Calculated properties

tetragonal silicon disulfide, (110) surface plane, 9.5 Å slab
functional: PBEsol
ionization potential: 6.33 eV